| compound | space group | theory | elastic modulus c11 [GPa] | elastic modulus c12 [GPa] | elastic modulus c13 [GPa] | elastic modulus c22 [GPa] | elastic modulus c23 [GPa] | elastic modulus c33 [GPa] |
|---|---|---|---|---|---|---|---|---|
| Sr2GeSi | Amm2 | DFT (r2SCAN) | 89.3 | 25.6 | 20.1 | 90.1 | 26.9 | 77.0 |
| Zr3PtN | Cmcm | DFT (r2SCAN) | 301 | 131 | 119 | 259 | 122 | 306 |